| Formula | Symmetry | System | Theory | Remark | Result | experiment |
|---|---|---|---|---|---|---|
| SrSiN2 | I-42d | - | PET-MAD-S 1.6 (machine-learned potential) | without LO-TO splitting | ω_max(Γ) 921 cm-1 | - |
| BaSrHf3O8 | Cm, No. 8 | - | DFT-PBEsol | - | bulk elastic modulus 113 GPa | - |
| NaLi2Tl2Br5 | Cm, No. 8 | - | PET-MAD-S 1.6 (machine-learned potential) | - | Hill-averaged shear modulus GH 7.58 GPa; Hill Young's modulus EH 20.15 GPa; max. Γ phonon freq. (computed cell) 319.5 cm-1; VRH Poisson's ratio 0.328; isotropic aggregate VP 2.475 km s⁻¹; isotropic aggregate VS 1.251 km s⁻¹ | - |
| TiOsIrAl | F-43m | - | DFT (r2SCAN) | - | ΔEf -1.00 eV/atom | - |
| SrMgZnGa2 | I-4m2, No. 119 | pressurized to 3 GPa | PET-OMat-S (machine-learned potential) | without LO-TO splitting | ω_max(Γ) 251 cm-1 | - |
| TiCo2Al | Fm-3m, No. 225 | using the TiAg2Al cell parameters | WC | - | magnetization M 0.28 μB per atom | unstrained TiCo2Al (L2_1, Fm-3m): saturation moment per atom 0.177 μB |
| FeSi4 | Fmmm | - | DFT-PBEsol | - | density of states within about 0.4 eV of the Fermi energy 0.356 states/eV per atom | - |
| chalcopyrite ZnSnP2 | I-42d | +1.6% biaxial strain in the (100) plane | DFT-PBEsol | - | strain energy per atom 3.736 meV per atom; average in-plane stress (tensile positive) 1.650 GPa | - |
| Cd2HgS2Te | Imm2, No. 44 | - | DFT (LDA) | - | cell volume per atom 26.5 Å^3/atom | - |
| Sr3STe2 | P-3m1, No. 164 | - | DFT (r2SCAN) | - | unit-cell edge length a 4.578 Å; c-axis lattice parameter 11.29 Å; ρ 4.458 g/cm^3; ⟨dNN⟩ 3.214 Å | - |
| Y2ScInN4 | R3m, No. 160 | - | PET-OMAD-S (machine-learned potential) | - | C44 86.76 GPa; VRH Poisson's ratio 0.258; isotropic aggregate VP 6.999 km s⁻¹; isotropic aggregate VS 3.995 km s⁻¹; θD^el 561.5 K | - |
| HfGe | P6_3/mmc, No. 194 | wurtzite starting geometry | DFT-PBEsol | - | cell volume per atom 23.9 Å^3/atom | - |